A Hf_Nb center in Nb (substitution level 1/32) was studied in GGA-PBE, where its lattice constant a equals 3.314 Å, its avg. dopant–NN distance (8 neighbors) equals 2.926 Å and its volumetric strain based on volume per atom equals 0.625 %.